First-principles data

a (100)-oriented tetragonal MoPd$_{3}$ surface (No. 139) (5.7 Å thick) was studied in r2SCAN, where its γ$_{surf}$ equals 2.2 J/m^2. SrCa4Ag2 (P21/m) was studied in PBEsol, where its density of states N(E) averaged over approximately E$_{F}$ ± 0.4 eV equals 0.862 states/eV per atom. Within r2SCAN+D3(BJ), N substituting for S (next to 1 Ti) in Ti2Sn3S6Se4 (P-1) (1 in 12) is found to have a substitution energy of 2.0 eV. Within PBEsol, a neutral Sc-site vacancy (13-fold site) in trigonal Sc$_{9}$Ga$_{3}$O$_{2}$ (No. 164) (28-atom supercell, referenced to the pure elements) is found to have an energy of formation of 1.3 eV. Within HSE06, monoclinic In$_{2}$S$_{5}$ (No. 9) (remark: doubtful: this method may have relaxed the cell to another structure than the given one) is found to have a theoretical width of the largest electronic gap close to E$_{F}$ of 2.154 eV and a theoretical HOMO-LUMO gap of 2.154 eV. a (100)-oriented orthorhombic InAlAsSb surface (No. 31) (19.5 Å thick) was studied in LDA, where its theoretical minimum direct band gap equals 0.726 eV. Within rev-vdW-DF2, triclinic Ge$_{4}$Bi$_{2}$TaNbO$_{12}$ (No. 1) (remark: doubtful: the cell and its end members may not have kept one structure) is found to have an energy of mixing ΔE$_{mix}$ (reference states: Ge$_{2}$BiNbO$_{6}$ and Ge$_{2}$BiTaO$_{6}$, both in space group R3) of 2.014 meV atom⁻¹. a (001)-oriented orthorhombic Cu$_{2}$InSn surface (No. 59) (14.2 Å thick) was studied in PET-MAD-S 1.6 (machine-learned potential), where its γ$_{surf}$ equals 0.8 J/m^2. Zn substituting for Ga (site 2 of 3) in monoclinic In$_{3}$Ga$_{3}$PAs$_{5}$ (No. 8) (1 out of 9) was studied in HSE06 (remark: doubtful), where its substitution energy equals 1.0 eV. hexagonal Ti$_{3}$Pd$_{2}$PtIn$_{3}$ (No. 189) was studied in r2SCAN (remark: doubtful: the cell and its end members may not have kept one structure), where its energy of mixing ΔE$_{mix}$ (reference states: TiPdIn and TiPtIn, both in space group P$\bar{6}$2m) equals 12.23 meV atom⁻¹. Within GW (G₀W₀@r2SCAN), a neutral F-site vacancy in rhombohedral TlTaF$_{6}$ (No. 166) (simulation box of 24 atoms) is found to have a theoretical width of the largest electronic gap close to E$_{F}$ of 3.998 eV and a theoretical HOMO-LUMO gap of 3.411 eV. A two-dimensional crystal of In$_{2}$SeS was studied in WC, where its ionisation energy equals 6.1 eV. Cr substituting for Ru in B20 RuGe (P213) (1 in 16) was studied in r2SCAN, where its net spin magnetic moment per cell equals 2.079 Bohr magnetons and its largest atomic spin magnetic moment equals 2.975 Bohr magnetons. Within LDA, a (010)-oriented monoclinic LiVTiSe$_{4}$ surface (No. 8) (8.7 Å thick) is found to have a magnetization M of 0.1 μB/atom. Within r2SCAN+D3(BJ)-ATM, neutral antisite Ga on the P sublattice (site 1 of 4) in triclinic In$_{6}$GaP$_{4}$As$_{3}$ (No. 1) (simulation box of 28 atoms) is found to have a theoretical HOMO-LUMO gap of 0.000 eV. Neutral antisite Rh on the Ti sublattice in tetragonal HfTiRh$_{6}$ (No. 123) (32-atom supercell, referenced to the pure elements) was studied in HSE06 (remark: doubtful: it includes the strain energy of another functional's geometry), where its energy of formation equals 3.5 eV.